First-principles data

crystal  space group  case  theory  remark  result
InGaZnO₄ in the amorphous state  -  O atom (bonded to 1 In, 1 Ga and 1 Zn; 3.18 Å from the defect) at interstitial H (charge -1; as H on metal; nearest metals Zn at 1.6 Å, In at 1.9 Å, Zn at 2.6 Å, Ga at 3.0 Å and In at 3.3 Å)  HSE06 on r²SCAN geometries  such values missed their lab check; a learned potential made the glass; usually not the lowest form at this charge  ¹⁷O C_Q 5.26 MHz
amorphous Al₂O₃ with 7.2 F per nm², with adsorbed BCl₃  -  intact molecule, surface coverage 0.90 nm^-2  r²SCAN+rVV10  partly dissociated, with a bond stretched by over 18%; one small patch, and a learned potential made the glass; the surface is metastable, as it has a lower form; at best metastable, as a reacted form is lower in r2SCAN+rVV10; a bond of the surface opens  surface distortion energy 2.04 eV; distortion energy of the adsorbate, E_dist,ads 1.98 eV; adsorbate-slab interaction energy, excluding deformation energies -5.55 eV; E_ads,nl (nonlocal dispersion part of the adsorption energy) -0.21 eV; change in zero-point vibrational energy on adsorption 0.03 eV; ω_max of the adsorbate (harmonic) 1107 cm⁻¹
m-ZrO₂  -  Al-for-Zr substitution, charge 0, spin 1/2, about C1 symmetry, nucleus: Zr with 7 O at 2.04 to 2.30 Å, 4.77 Å from the atom with the most spin  HSE06  a lower, rearranged state exists; the isotropic part is numerically unsure by about 3 MHz; the isotropic part lacks core polarization  isotropic ⁹¹Zr HFCC -0.28 MHz
isolated slab with 12 metal-atom layers built from bulk ferroelectric Pca21 HfO₂ in the (011) orientation  -  c as polar axis, F⁻ bound to the positive polar surface and F on O sites of the negative one, areal density 1 per 37 Å² each  r²SCAN+rVV10  not checked against measurements  polar displacement at the film center normalized to the bulk value (along the bulk polar direction) 104 %; absolute in-plane polar displacement of the cations with respect to the anions at mid-film 0.204 Å; polar shift of the cation sublattice against the anion sublattice at the slab center, toward the positive face 0.219 Å
gaseous CF  -  name: carbon monofluoride  ωB97M-V//ωB97X-D3(BJ)  -  cation energy change on optimisation from the neutral molecule's geometry -0.47 eV; energy change of the anion on relaxation from the neutral geometry -0.29 eV
TiN(111) with a complete NH monolayer at the would-be N positions  -  Hf atom (in C6H18HfN3; bonded to 3 N, and to 3 N of the surface) of the adsorbed product of the step N-H* + Hf(NMe2)4 → N-Hf(NMe2)3* + HNMe2, at a coverage of 1.08/nm²  r²SCAN+rVV10  an idealized termination; the product may have lower forms  minimum Hf–N bond length 2.09 Å; largest bond length d(Hf–N) 2.11 Å; minimum adsorbate–substrate bond length d(Hf–N) 2.20 Å; length of the longest bond from hafnium to surface nitrogen 2.44 Å; height relative to the topmost heavy atom of the surface before adsorption 1.7 Å
InF3(01-12)  -  reaction In* + 3 F* + Zn(C2H5)2(g) → In vacancy + InF2(C2H5)(g) + ZnF(C2H5)(g) at a top In atom (originally bonded to 6 F), 1.17 nm² cell  rev-vdW-DF2//r²SCAN+rVV10  r2SCAN+rVV10 missed its lab check on which materials etch  total reaction energy per atom removed 3.38 eV
tetragonal (P42/nmc) Hf₀.₅Zr₀.₅O₂:Yb with Yb at a cation-site fraction of 18.8% and compensating V_O at an O-site fraction of 4.69%  -  fully relaxed Hf₁₃Zr₁₃Yb₆O₆₁ supercell, one special quasi-random structure  r²SCAN+rVV10  nearer to cubic than to tetragonal  Bader charge of Yb (average) 2.23 e; Bader charge of Hf (average) 2.73 e; Bader charge of Zr (average) 2.69 e; Bader charge of O (average) -1.37 e
La₃Pd₄Ge₄  #71  r2SCAN-relaxed structure, a < b < c  r²SCAN + SOC + Boltzmann transport with a constant relaxation time  the same calculation in r2SCAN missed its lab check on Hall coefficients for a constant mean free path; so anisotropic that a polycrystal's value can lie far from the mean  low-field ordinary Hall constant at 295 K for a field applied along the a direction (positive if hole-like) 4.64 ×10⁻¹⁰ m³/C; low-field ordinary Hall constant at 295 K for a field applied along the b direction (positive if hole-like) 3.39 ×10⁻¹⁰ m³/C; low-field ordinary RH (295 K, H ∥ c) -1.47 ×10⁻¹⁰ m³/C; direction-averaged ordinary low-field Hall coefficient RH at 295 K (negative for electrons) 2.19 ×10⁻¹⁰ m³/C
amorphous sp² network of BN  -  one Ne atom, diffusion bottleneck of a single cell, in an B8N8 ring, centered 2.15 Å from the closest atom of the guest-free glass, closest contact d(Ne–N) = 2.33 Å  r²SCAN+rVV10  not checked against measurements; the glass is a bond-switching model  ETS − E_gas for permeation (TS: highest point of the easiest path through the glass, gas: free-gas reference state) 0.63 eV; percolation barrier for diffusion through the glass, measured from the deepest site 0.77 eV; zero-point energy correction to the permeation barrier 0.03 eV
water-solvated [Ge(C₂H₃O₂)(C₂H₄O₂)(OH)₃] complex  -  trigonal bipyramidal, singlet, ligand bound by 2 carboxyl O, protonated at carboxyl O; ligand, in any protonation state: acetate  ωB97M-V/SMD//B3LYP-D4 with 12 explicit outer waters  -  sum of IAO charges on the outer-shell water molecules -0.03 e
Al₃Sc  #221  nickel on an aluminum site at an antiphase domain boundary lying on (111), fault vector 1/2[1-10]  r²SCAN (VASP)  -  V_rel (far from the fault) -6.1 Å³